Simulation summary

DD-r²SCAN predicts that interstitial H in cubic BAs in F-43m (net spin 0 μB at charge +1 and 1 μB at charge 0) (remark: from an extrapolated curve; such barriers missed their lab check, and real ones can be far lower) has a classical barrier for electron capture at charge state +1 (configuration-coordinate diagram) of 0.76 eV.
r2SCAN gives a C_O center in hexagonal lanthanum oxide in P3̄m1, no. 164 (net magnetization 1 μB (q = +3), 2 μB (q = +2), metastable geometry for q = +2) (remark: one charge is never the lowest (negative U); the host also self-traps holes; from an extrapolated curve; such barriers missed their lab check, and real ones can be far lower) a classical activation energy for hole capture at charge +2, from the CC diagram of 1.71 eV and a Marcus activation energy for hole capture by the defect in charge state +2 of 1.24 eV.
r2SCAN predicts that Rh on Ge's site in rutile GeO2 in P42/mnm (net spin 1 μB at charge 0 and 0 μB at charge -1) (remark: such barriers missed their lab check, and real ones can be far lower) has a classical barrier for electron capture at charge state 0 (configuration-coordinate diagram) of 0.08 eV, an E_b (Marcus), electron capture, q = 0 of 0.08 eV, a classical activation energy for hole capture at charge -1, from the CC diagram of 0.20 eV and a Marcus activation energy for hole capture by the defect in charge state -1 of 0.18 eV.
HISS predicts that Ti on Si's site next to interstitial H in β-Si3N4 in P63/m (net spin 1 μB at charge 0 and 0 μB at charge -1, in a metastable form at charge -1) (remark: a lower electronic state was found; such barriers missed their lab check, and real ones can be far lower) has a classical barrier for electron capture at charge state 0 (configuration-coordinate diagram) of 0.02 eV and an E_b (Marcus), electron capture, q = 0 of 0.00 eV.
HSE06 predicts that the N_O–Vac_O complex in alpha-alumina in R3̄c, no. 167 (total spin moment of 1 μB in the 0 charge state and 0 μB in the -1 charge state) (remark: from an extrapolated curve; such barriers missed their lab check, and real ones can be far lower) has a classical activation energy for hole capture at charge -1, from the CC diagram of 1.79 eV.
r2SCAN gives Bi on Si's site next to Te on Si's site in diamond cubic Si in Fd-3m (net spin 0 μB at charge +3 and 1 μB at charge +2) (remark: one charge is never the lowest (negative U); the pair isn't bound at some charges; one charge would lose its carrier to a band; such barriers missed their lab check, and real ones can be far lower) a classical activation energy for hole capture at charge +2, from the CC diagram of 0.10 eV and a Marcus activation energy for hole capture by the defect in charge state +2 of 0.10 eV.
r2SCAN gives the Al_Ge–In_Ge complex in germanium (Ge) (total spin moment of 1 μB in the -1 charge state and 0 μB in the -2 charge state) (remark: the pair isn't bound at some charges; such barriers missed their lab check, and real ones can be far lower) a classical barrier for electron capture at charge state -1 (configuration-coordinate diagram) of 0.00 eV.
r2SCAN gives the Al_Si–C_Si complex in quartz (silica) in P3₂21, no. 154 (total spin moment of 1 μB in the 0 charge state and 0 μB in the -1 charge state) (remark: one vibration describes it poorly; from an extrapolated curve; such barriers missed their lab check, and real ones can be far lower) a classical activation energy for hole capture at charge -1, from the CC diagram of 0.04 eV.
r2SCAN gives a Co_Zn center in zinc-blende ZnS in F4̄3m, no. 216 (total spin moment of 3 μB in the 0 charge state and 2 μB in the -1 charge state) (remark: such barriers missed their lab check, and real ones can be far lower) a classical barrier for electron capture at charge state 0 (configuration-coordinate diagram) of 0.03 eV and an E_b (Marcus), electron capture, q = 0 of 0.02 eV.
HISS gives an Au_Ti center in rutile titanium dioxide in P4₂/mnm, no. 136 (total spin moment of 0 μB in the +1 charge state and 1 μB in the 0 charge state) (remark: one charge is never the lowest (negative U); depends on the cell's size; the host also self-traps holes; a lower state was found; such barriers missed their lab check, and real ones can be far lower) a classical activation energy for hole capture at charge 0, from the CC diagram of 0.22 eV and a Marcus activation energy for hole capture by the defect in charge state 0 of 0.18 eV.
HSE06 predicts that the C_O–Vac_O complex in beta-gallium oxide in C2/m, no. 12 (O sites: CN = 3 to Ga, d_avg = 1.91 Å, and CN = 4 to Ga, d_avg = 2.01 Å, M = 1 μB (q = +1), 0 μB (q = 0), metastable at q = +1) (remark: one charge is never the lowest (negative U); the host also self-traps holes; from an extrapolated curve; such barriers missed their lab check, and real ones can be far lower) has a classical activation energy for hole capture at charge 0, from the CC diagram of 0.45 eV.
HSE06 gives the Hf_In–Vac_Ga complex in IGZO (InGaZnO₄) in P2/m, no. 10 (cations ordered, In site, first shell of 6 O with mean distance 2.19 Å, m_tot = 1 μB at q = +1 and 2 μB at q = 0, metastable (not lowest-energy) state at q = +1) (remark: may be a broken-symmetry spin state; one charge is never the lowest (negative U); from an extrapolated curve; such barriers missed their lab check, and real ones can be far lower) a classical activation energy for hole capture at charge 0, from the CC diagram of 0.06 eV and a Marcus activation energy for hole capture by the defect in charge state 0 of 0.07 eV.
r2SCAN gives a W_Hf center in ferroelectric orthorhombic hafnium oxide (total spin moment of 0 μB in the -4 charge state and 1 μB in the -5 charge state) (remark: one charge is never the lowest (negative U); an unsure charge correction; one charge would lose its carrier to a band; such barriers missed their lab check, and real ones can be far lower) a classical barrier for electron capture at charge state -4 (configuration-coordinate diagram) of 0.24 eV.
HISS predicts that a Co_Sn center in cassiterite (tin dioxide) (net magnetization 1 μB (q = 0), 2 μB (q = -1), metastable geometry for q = -1) (remark: a lower electronic state was found; from an extrapolated curve; such barriers missed their lab check, and real ones can be far lower) has a classical barrier for electron capture at charge state 0 (configuration-coordinate diagram) of 0.36 eV.
HSE06 gives Cr on Cd's site in zinc-blende CdTe in F-43m (net spin 4 μB at charge 0 and 5 μB at charge -1) (remark: the carrier changes its orbital on the way; such barriers missed their lab check, and real ones can be far lower) a classical barrier for electron capture at charge state 0 (configuration-coordinate diagram) of 0.00 eV, an E_b (Marcus), electron capture, q = 0 of 0.00 eV and a Marcus activation energy for hole capture by the defect in charge state -1 of 2.03 eV.
HSE06 predicts that the Mn_Ga–Vac_N complex in gallium nitride (GaN) (net magnetization 4 μB (q = +1), 5 μB (q = 0), metastable geometry for q = +1) (remark: from an extrapolated curve; such barriers missed their lab check, and real ones can be far lower) has a classical activation energy for hole capture at charge 0, from the CC diagram of 0.03 eV.
HISS gives a Cl_O center in cubic yttrium oxide in Ia3̄, no. 206 (total spin moment of 1 μB in the 0 charge state and 2 μB in the -1 charge state) (remark: such barriers missed their lab check, and real ones can be far lower) a classical barrier for electron capture at charge state 0 (configuration-coordinate diagram) of 0.12 eV.
HSE06 predicts that a Nᵢ center in HZO (HfZrO₄) in Pc, no. 7 (net magnetization 0 μB (q = +3), 1 μB (q = +2), metastable geometry for q = +3) (remark: the host also self-traps holes; such barriers missed their lab check, and real ones can be far lower) has a classical activation energy for hole capture at charge +2, from the CC diagram of 0.02 eV and a Marcus activation energy for hole capture by the defect in charge state +2 of 0.02 eV.
HSE06 predicts that interstitial H in CaF2 in Fm-3m (net spin 1 μB at charge 0 and 0 μB at charge -1) (remark: one charge is never the lowest (negative U); such barriers missed their lab check, and real ones can be far lower) has a classical barrier for electron capture at charge state 0 (configuration-coordinate diagram) of 0.34 eV, an E_b (Marcus), electron capture, q = 0 of 0.31 eV, a classical activation energy for hole capture at charge -1, from the CC diagram of 1.56 eV and a Marcus activation energy for hole capture by the defect in charge state -1 of 1.49 eV.
DD-r²SCAN gives a Hᵢ center in rhombohedral lanthanum aluminate in R3̄c, no. 167 (total spin moment of 1 μB in the 0 charge state and 0 μB in the -1 charge state) (remark: one charge is never the lowest (negative U); one vibration describes it poorly; from an extrapolated curve; such barriers missed their lab check, and real ones can be far lower) a classical barrier for electron capture at charge state 0 (configuration-coordinate diagram) of 0.02 eV.
DD-r²SCAN gives a Ru_In center in bixbyite indium oxide (indium site having 6 oxygen neighbours, mean distance 2.18 Å, excess of spin-up over spin-down worth 2 μB at charge +1 and 1 μB at charge 0) (remark: the carrier changes its orbital on the way; a real capture probably passes through an excited state; the host also self-traps holes; from an extrapolated curve; such barriers missed their lab check, and real ones can be far lower) a classical activation energy for hole capture at charge 0, from the CC diagram of 1.50 eV.
r2SCAN predicts that a Be_Zr center in monoclinic zirconia (total spin moment of 1 μB in the -1 charge state and 0 μB in the -2 charge state) (remark: it has rearranged away from the named sites; one charge is never the lowest (negative U); the host also self-traps holes; from an extrapolated curve; such barriers missed their lab check, and real ones can be far lower) has a classical activation energy for hole capture at charge -2, from the CC diagram of 0.07 eV and a Marcus activation energy for hole capture by the defect in charge state -2 of 0.11 eV.
HISS gives a Be_Al center in aluminum nitride (AlN) (total spin moment of 1 μB in the 0 charge state and 0 μB in the -1 charge state) (remark: the carrier changes its orbital on the way; from an extrapolated curve; such barriers missed their lab check, and real ones can be far lower) a classical activation energy for hole capture at charge -1, from the CC diagram of 0.00 eV.
r2SCAN gives a Vac_Se center in 2H-tungsten diselenide (total spin moment of 0 μB in the 0 charge state and 1 μB in the -1 charge state) (remark: from an extrapolated curve; such barriers missed their lab check, and real ones can be far lower) a classical barrier for electron capture at charge state 0 (configuration-coordinate diagram) of 0.00 eV.